Compound & Case & Functional & Result \\
\hline
transition state of the gas-phase abstraction Ni(EtCp)2 + OH → Ni(cyclo[C(CHCH3)CHCHCHCH])(EtCp) + H2O & reaction path with spin multiplicity 2 & ωB97X-D3(BJ) & magnitude of the imaginary frequency 272 cm-1; total Hirshfeld charge on the first reactant's atoms 0.43 e; net spin population on the first reactant's atoms 1.04 \\
the transition state of the gas-phase ligand exchange BBr3 + SiH3N(CH3)2 → BBr2N(CH3)2 + SiH3Br & singlet path & ωB97X-D3(BJ) & magnitude of the imaginary frequency 164 cm-1; total Hirshfeld charge on the first reactant's atoms -0.08 e \\
saddle point for the gas-phase NbF$_5$ + SiH$_4$ → Nb(SiH$_3$)F$_4$ + HF silylation reaction & via the spin-singlet route & ωB97X-D3(BJ) & magnitude of the imaginary frequency 513 cm-1; Nb-H distance (shorter additional bond between the two reactants) 2.12 Å; Nb-H Mayer bond order (shorter additional bond between the two reactants) 0.13; Nb-H distance (longer additional bond between the two reactants) 2.37 Å; Nb-H Mayer bond order (longer additional bond between the two reactants) 0.17; total Hirshfeld charge on the first reactant's atoms -0.11 e \\
the transition state of the gas-phase ligand exchange PtCl2(CO)2 + SiH(CH3)3 → PtHCl(CO)2 + SiCl(CH3)3 & singlet path & ωB97X-D3(BJ) & magnitude of the imaginary frequency 82 cm-1; Pt-Si distance (additional bond between the two reactants) 2.88 Å; Pt-Si Mayer bond order (additional bond between the two reactants) 0.19; total Hirshfeld charge on the first reactant's atoms -0.13 e \\
transition state of the gas-phase ligand exchange Pt(acac)2 + Si2H6 → PtH(acac) + CH3C(O)CHC(CH3)OSiH2SiH3 & singlet path, step 2 of 2; acac: acetylacetonate & ωB97X-D3(BJ) & magnitude of the imaginary frequency 104 cm-1; Pt-Si distance (additional bond between the two reactants) 2.36 Å; Pt-Si Mayer bond order (additional bond between the two reactants) 0.80; total Hirshfeld charge on the first reactant's atoms 0.14 e \\
transition state of the gas-phase protolysis Ir(EtCp)(cod) + HI → Ir(cod)I + EtCpH & singlet path; EtCpH: 1-ethylcyclopentadiene, cod: 1,5-cyclooctadiene & ωB97X-D3(BJ) & magnitude of the imaginary frequency 161 cm-1; total Hirshfeld charge on the first reactant's atoms 0.57 e \\
saddle point for the gas-phase Rh(CH$_2$CHCH$_2$)$_3$ + Al(CH$_3$)$_3$ → Rh(CH$_2$CHCH$_2$)$_2$(CH$_3$) + Al(CH$_2$CHCH$_2$)(CH$_3$)$_2$ ligand-exchange reaction & via the spin-singlet route & ωB97X-D3(BJ) & magnitude of the imaginary frequency 92 cm-1; Rh-Al distance (additional bond between the two reactants) 2.43 Å; Rh-Al Mayer bond order (additional bond between the two reactants) 0.46; C-Al distance (additional bond between the two reactants) 2.75 Å; C-Al Mayer bond order (additional bond between the two reactants) 0.13; total Hirshfeld charge on the first reactant's atoms 0.19 e \\
the transition state of the gas-phase abstraction Ru(PhEt)(chd) + CH3 → Ru(cyclo[C(CHCH3)CHCHCHCHCH])(chd) + CH4 & doublet path; PhEt: ethylbenzene, chd: 1,3-cyclohexadiene & ωB97X-D3(BJ) & magnitude of the imaginary frequency 1730 cm-1; total Hirshfeld charge on the first reactant's atoms 0.01 e; net spin population on the first reactant's atoms 0.47 \\